Simulation summary

Task: estimate the SevenNet-l3i5 (machine-learned potential) result for Ga5Al3As8 (gallium aluminum arsenide) (R3m, No. 160) (12% unlike-species pairs, R3m ordering).
Answer: formation energy -0.41 eV/atom

Q: What does HSE06 give for intermetallic NbZn2Al (P4/mmm, No. 123)?
A: The formation energy is -0.33 eV/atom.

Q: What does r2SCAN give for intermetallic SrIrIn (Pnma, No. 62)?
A: The bulk modulus is 79 GPa.

Q: What does r²SCAN+rVV10 give for TaSi (tantalum silicide) (Cmmm, No. 65)?
A: The density of states within about 0.2 eV of the Fermi level is 0.386 states/eV per atom and the mean Fermi velocity is 8.822 10⁵ m/s.

Task: estimate the HSEsol result for CaZnO2 (Pmmn).
Answer: theoretical smallest direct gap 4.446 eV and hole mass (harmonic mean over directions) 0.840 m_e

Q: What does AM05 give for Zr3InN (zirconium indium nitride) (Pm-3m, No. 221) (-1% [001] uniaxial strain)?
A: The uniaxial stress, positive in tension is 0.102 GPa.

Q: What does AM05 give for Be4FeGe (F-43m)?
A: The longitudinal speed of sound in a polycrystal is 7.495 km/s, the transverse speed of sound in a polycrystal is 4.407 km/s and the elastic Debye temperature is 707.3 K.

Task: estimate the TM result for Hf4WSe8Te2 (P3m1, No. 156).
Answer: density of states within about 0.4 eV of the Fermi level 0.299 states/eV per atom